{"compound": "SiN:H (Si-rich, amorphous, H content 13 at.%, model Si₅₂N₅₆H₁₆)", "system": "reaction Si-Si + NH3 → Si-NH2 + H-Si of one molecule with one Si-Si bond, bond with the minimum transition-state energy among those sampled", "method": "rev-vdW-DF2 on r2SCAN+rVV10 geometries", "remark": "barely checked against measurements; the glass is a bond-switching model; probably about 0.2 eV too low, to judge by coupled cluster on molecules; a higher saddle may lie on the way", "barrier to reaction from the molecule's energetically most favourable state beside the bond [eV]": 1.20}
{"compound": "H_i in a-In-Si-Zn-O (In:Si:Zn = 3:1:2)", "system": "Fermi level at the conduction band edge, relative to ½H₂", "method": "DFT (r2SCAN)", "remark": "a learned potential made the glass; not checked against measurements", "σ(E_f) at the most stable site across samples, q = +1 [eV]": 0.12, "sample-to-sample spread (1σ) in the formation energy at the most stable site for charge -1, taking only the hydride form for charge -1 [eV]": 0.23}
{"compound": "HCOOH* → CHOH* + O*, Ru(0001), 1.3 chd nm⁻² precoverage", "system": "1.59 nm² cell, chd: 1,3-cyclohexadiene", "method": "rev-vdW-DF2", "remark": "this method missed its lab check on clean surfaces' barriers; the search may have missed a lower arrangement of the layer", "forward activation barrier from the adsorbed reactant [eV]": 0.64}
{"compound": "TiN", "space_group": "Fm-3m", "system": "open step along [11-2] on the Ti-ended (111) surface, unreconstructed, one layer high, from the vicinal (375) surface with terraces 7.4 Å wide, lowest-energy edge termination in PBEsol at midway chemical potentials, whose least coordinated atom is Ti with 3 neighbours, with 1 more N atom per period than the crystal and its terraces would have", "method": "DFT-PBEsol", "relaxation-induced lowering of the step energy E_step per repeat unit along the edge [meV]": 582, "number of missing neighbors within 2.53 Å per step period, in excess of those of the terraces": 0.00, "step-edge repeat length [Å]": 5.16, "ledge height [Å]": 2.43}
{"compound": "hydroxylated α-cristobalite SiO₂(101) (single silanols, 4.9 OH/nm²)", "system": "band of the O-H stretch of OH bonded to Hf and Zr (one mode per cell) at the reacting site after the step Zr-O-H* + Hf(NMe2)4 → Zr-O-Hf(NMe2)3* + HNMe2 (earlier: ZrCl4 binds at O-H and loses Cl as HCl, then H2O replaces the grafted group's Cl with OH, releasing HCl (three times)), slab model with a cell area of 1.6 nm²", "method": "rev-vdW-DF2", "remark": "the product may have lower forms", "d_avg of the bonds involved in the stretching mode [Å]": 0.971}
{"compound": "amorphous In-Ga-O with In:Ga = 1:1", "system": "In atom (with a share of the trapped electrons; neighbours O at 2.05, 2.23, 2.31 and 2.41 Å; nearest metal In at 2.70 Å; 3.71 Å from the defect) at interstitial H (charge -1; as a hydroxyl; nearest metals Ga at 2.3 Å, Ga at 2.6 Å, In at 2.6 Å, In at 2.9 Å and Ga at 3.1 Å)", "method": "DFT (r2SCAN)", "remark": "such values missed their lab check, which had only other elements; a learned potential made the glass; metals trap two of the electrons, and in HSE06 such forms are almost never as stable as charge +1; includes a lasting rearrangement of the glass", "C_Q(¹¹⁵In) [MHz]": -450, "ηQ": 0.41}
{"compound": "monoclinic ZrO₂", "system": "Sc_Zr defect, charge 0, spin 1/2, about C1 symmetry, nucleus: O with 2 Zr at 2.17 to 2.26 Å and 1 Sc at 2.20 Å, with the most spin", "method": "r2SCAN on HSE06 geometries", "remark": "a lower, rearranged state exists", "¹⁷O quadrupole coupling constant [MHz]": -12.5, "spin density integrated over the atom's Voronoi cell [electrons]": 0.723}
{"compound": "cleavage of the Si–N bond in the oxynitride cluster model Si(OSiH₃)₃–NHSiH₃ of silicon oxynitride by F⁻ and NH₄⁺ in water", "system": "explicit solvation by 3 extra waters, 1 molar etchant in preassociated form, associative channel", "method": "r2SCAN-D4/SMD//B3LYP-D4", "remark": "this method missed its lab check; ωB97M-V's Si-N barriers are far below those from measured etch rates", "ΔG‡ at 25 °C (maximum rise in G from the reactants or any prior minimum) [kJ mol⁻¹]": 48.4, "log10 k (Eyring, per bond, k in s⁻¹, 25 °C, 1 M preassociated etchant)": 4.3}
{"compound": "O vacancy near the Al₂O₃/In-terminated InAs(001) interface", "system": "1.1 Å into the amorphous Al2O3 from interface 2, the lower cation-terminated (001) face of InAs against Al2O3, at a site bonded to 2 Al + 1 In", "method": "DFT (r2SCAN)", "remark": "one site in one model; shallow levels aren't counted; a lower structure may be missing", "thermodynamically stable charge state for all Fermi levels in the InAs gap [e]": 2}
{"compound": "decomposition of surface-bound H₂O to surface-bound OH and H on Mo(321) with 3.0 coadsorbed (CH₃)₃CN per nm²", "system": "periodic surface cell of 1.67 square nanometres", "method": "r2SCAN+rVV10//rev-vdW-DF2", "remark": "the same calculation in rev-vdW-DF2 missed its lab check on clean surfaces' barriers; the layer has a lower arrangement that the search missed; counts from the reactant's rearranged layer; the top may be too high, as its layer is in a higher form than the reactant's; the search may have missed a lower arrangement of the layer; the clean surface's cell may differ in width", "transition-state energy relative to that on the clean surface, both referenced to the gas phase [eV]": 0.05}
{"compound": "amorphous multicomponent oxide with In, Ga and Zn cations in a mole ratio of 3:1:1", "system": "In atom (bonded to 6 O; 3.49 Å from the defect) at an O vacancy holding one H (charge +1; as H on metal; the missing O was bonded to 1 In and 2 Ga; nearest metals Ga at 1.9 Å, Ga at 2.2 Å, In at 2.8 Å, In at 3.4 Å and In at 3.5 Å)", "method": "LAK on r2SCAN geometries", "remark": "such values missed their lab check, which had only other elements; a learned potential made the glass", "C_Q(¹¹⁵In) [MHz]": 160}
{"compound": "manganese-doped wurtzite ZnO (8.33% of cation sites)", "system": "zero pressure, single Zn₄₄Mn₄O₄₈ SQS realization, lowest switching path found with all atoms free to move independently, 48 f.u.", "method": "HSE06 on r2SCAN+rVV10 geometries", "remark": "not checked against measurements; a structure has almost no gap, so the k-mesh may be too coarse", "energy barrier for polarization reversal [meV per formula unit]": 54.3}
{"compound": "third intermediate in the aqueous cleavage of the Si-N bond of Si(NH2)2(OH)-NHSiH3 (a cluster model of silicon nitride) by water", "system": "4 further explicit waters, in pure water, associative path; at this point: adduct", "method": "B3LYP-D4/C-PCM", "silicon–nitrogen separation along the bond to the leaving group [Å]": 2.055}
{"compound": "CaCuSn intermetallic", "space_group": "No. 44", "system": "r²SCAN geometry, a < c < b setting", "method": "hybrid DFT (HSE06)", "Sharvin conductance per unit area through the (001) plane [×10¹⁵ S/m²]": 0.211, "Sharvin conductance per unit area through the (100) plane [×10¹⁵ S/m²]": 0.380, "Sharvin conductance per unit area through the (010) plane [×10¹⁵ S/m²]": 0.225, "Sharvin conductance per unit area through the (110) plane [×10¹⁵ S/m²]": 0.375, "Sharvin conductance per unit area through the (101) plane [×10¹⁵ S/m²]": 0.344, "Sharvin conductance per unit area through the (011) plane [×10¹⁵ S/m²]": 0.215}
{"compound": "extra Ba atom in porous organosilicate dielectric (SiCOH) with 2 CH3 : 3 Si", "system": "for q = 0, averaged over cells with only the lowest-energy site of each counted", "method": "PBEsol on r2SCAN geometries", "remark": "not checked against measurements; the glass is a bond-switching model", "solution energy relative to bulk Ba [eV]": -0.19, "solution energy relative to a free Ba atom [eV]": -2.30}
{"compound": "the aqueous oxidation of the Si-Ge bond of SiH(GeH3)(SiH3)-GeH3 (a cluster model of SiGe) by peracetic acid", "system": "3 further explicit waters, etchant at 1 mol/L, an alternative to the lowest path found, multistep oxidation", "method": "PBE0-D3(BJ)/SMD//B3LYP-D4", "remark": "this method missed its lab check; rough, as a constrained structure stands in for a saddle; ωB97M-V's barriers for Ge and SiGe are far above those from measured etch rates", "ΔG‡ at 25 °C (maximum rise in G from the reactants or any prior minimum) [kJ mol⁻¹]": 108.2}
{"compound": "borophosphosilicate glass (BPSG) with 3 B and 2 P atoms per 14 Si atoms (Si₂₈B₆P₄O₇₅ cell)", "system": "reaction Si-O + HBr → Si-Br + H-O of one molecule with one Si-O bond, attack at the Si of one SiO4 unit, 1.63 Å bond taken as typical, leaving O shared by 2 Si with a bridging angle of 141°", "method": "PBE0-D3(BJ) on r2SCAN+rVV10 geometries", "remark": "the same calculation in r2SCAN+rVV10 missed its lab check on reaction energies; the glass is a bond-switching model", "net reaction energy E_rxn (reference: molecule in vacuum and empty glass matrix, negative values favorable) [eV]": 0.87}
{"compound": "cubic Y₂O₃", "system": "Ca_Y–Si_Y, C1-symmetric defect with net charge +1", "method": "RPBE at r2SCAN's lattice", "mean Si–O distance (defect Si to 4 O neighbours) [Å]": 1.694}
{"compound": "amorphous In-Zn-O with In:Zn = 1:2", "system": "O atom (bonded to 2 In and 2 Zn; 3.09 Å from the defect) at an O vacancy holding one H (charge -1; as H on metal; the missing O was bonded to 2 In and 2 Zn; nearest metals In at 1.9 Å, Zn at 2.1 Å, Zn at 2.1 Å, In at 2.2 Å and Zn at 3.5 Å)", "method": "DFT (r2SCAN)", "remark": "such values missed their lab check; a learned potential made the glass; it may ionize in a larger cell; metals trap two of the electrons, and in HSE06 such forms are almost never as stable as charge +1", "C_Q(¹⁷O) [MHz]": -3.69, "ηQ": 0.48}
{"compound": "Int-1 in the hydrolytic cleavage of the Si-N bond of the silicon nitride model Si(NH₂)₂(OH)-NHSiH₃ by water in solution", "system": "1 further explicit water, in pure water, associative path; at this point: adduct", "method": "B3LYP-D4/C-PCM", "silicon–nitrogen separation along the bond to the leaving group [Å]": 1.743}
{"compound": "β-phase Si₃N₄(0001) with F and NH densities of 6.0 and 6.0 per nm²", "system": "C atom (bonded to 3 H and Al; one of 3 alike) of intact adsorbed AlMe3, areal coverage of 0.67 per square nanometer", "method": "r2SCAN on r2SCAN+rVV10 geometries", "remark": "at best metastable, as a reacted form is lower", "ground-state partial charge on C from Bader analysis [e]": -0.74, "atoms-in-molecules (AIM) charge on C with the core vacancy present and its charge counted [e]": -1.35, "number of electrons gained by the adsorbate on core-hole formation from Bader analysis, which overestimates the charge transfer": 0.05}
{"compound": "gaseous Y(OAc)3", "system": "name: tris(acetato)yttrium", "method": "G0W0@ωB97X-D3(BJ)//ωB97X-D3(BJ)", "remark": "not checked against measurements", "ionisation energy of occupied level 13, counted from the highest, degenerate levels grouped [eV]": 30.2, "ionisation energy of occupied level 14, counted from the highest, degenerate levels grouped [eV]": 31.7, "ionisation energy of occupied level 15, counted from the highest, degenerate levels grouped [eV]": 32.9, "ionisation energy of occupied level 16, counted from the highest, degenerate levels grouped [eV]": 33.3, "ionisation energy of occupied level 17, counted from the highest, degenerate levels grouped [eV]": 34.3}
{"compound": "reaction Al(CH3CH(CH2)CH3)3* → Al(CH3CH(CH2)CH3)2* + CH3CH(CH2)CH3* on Al-terminated RuAl(100) precovered with 1.9 (EtCp) per nm²", "system": "periodic surface cell of 1.61 square nanometres", "method": "harmonic transition-state theory on r2SCAN+rVV10//rev-vdW-DF2", "remark": "the same calculation in rev-vdW-DF2 missed its lab check on clean surfaces' barriers; counts from the reactant's rearranged layer; the top may be too high, as its layer is in a higher form than the reactant's; the search may have missed a lower arrangement of the layer; any barrier to entering the layer is left out; may be too fast, as any rise to the separated fragments isn't counted", "log10 of the reactive sticking coefficient at 300 °C, neglecting site blocking by the layer": -9.1}
{"compound": "third intermediate in the aqueous cleavage of the Zn-O bond of Zn(OH)(H2O)2-OZn(OH)(H2O)2 (a cluster model of an oxide of In, Ga, Zn or Sn, such as IGZO or ITO) by two HF", "system": "3 further explicit waters, etchant at 1 mol/L, its parts already together, a path on which the metal first binds the new group; at this point: with the bond whole and a new group other than water on the metal", "method": "B3LYP-D4/C-PCM", "zinc–oxygen separation along the bond to the leaving group [Å]": 2.257}